DFT results

Al at the Σ7 (321)[-111] symmetric tilt grain boundary in fcc Rh, substituting on the most open Rh site, one solute atom per 0.81 nm²
functional: DFT (r2SCAN)
remark: this method missed its lab check
energy of the segregated solute minus that of the solute on a substitutional site in bulk Rh: 0.05 eV